First-principles data

| Crystal | Space group | System | Functional | Unit cell dimension a [Å] | c [Å] | Density ρ [g/cm³] | Mean NN distance [Å] | Smallest first-neighbour distance of oxygen [Å] | Maximum first-shell bond length around oxygen [Å] |
|---|---|---|---|---|---|---|---|---|---|
| In2GaAlO6 | P-6m2 | +1.5% uniaxial strain along [11-20] | LDA | 3.257 | 11.81 | 6.398 | 1.941 | 1.853 | 2.168 |